[r2SCAN] chalcopyrite AgInS2 (I-42d), Mo substituting for Ag, 1 in 8 (remark: doubtful): net spin moment of the cell = 0.185 μB, largest spin moment on one atom = 0.060 μB
[HSE06] monoclinic Bi4SnSiO10 (Cm, no. 8): formation energy = -1.58 eV per atom
[HSE06] orthorhombic Hf3Pd4Bi2Sb2 (Fmm2, no. 42), vanadium substitutional on Hf (site 2 of 2), substitution level 1/9: substitution energy = 1.68 eV
[EV93] Nb5Sn (Cmmm): theoretical band gap = 0.00 eV